Computed values

Compound  Space group  Method  N(E) within ~0.4 eV of E<sub>F</sub> [states/eV per atom]
VCo2Si3  R3m  r2SCAN+rVV10  0.454